Simulation summary

## La<sub>2</sub>BiO<sub>5</sub> (space group C2, #5)
DFT (r2SCAN) results
largest longitudinal component of the piezoelectric stress tensor in any direction: 0.60 C/m2
maximum longitudinal piezoelectric strain coefficient: 7.5 pC/N
absolute value of the hydrostatic piezoelectric charge coefficient: 1.9 pC/N
highest longitudinal piezoelectric coefficient g: 55.3 mV m/N
max. coupling kt²: 2.3 %
maximum TSM electromechanical coupling k²: 1.7 %

## HfTa2C3 (space group Immm)
PBEsol with spin–orbit coupling results
critical temperature T<sub>c</sub> (Coulomb pseudopotential μ* = 0.10): 5.8 K
critical temperature T<sub>c</sub> (Coulomb pseudopotential μ* = 0.16): 2.4 K